TaNbN2 [Pmm2], biaxially strained by -1% in the (010) plane ({11-20} in parent hexagonal indices); PW91; density of states within about 0.4 eV of the Fermi energy: 0.094 states/eV per atom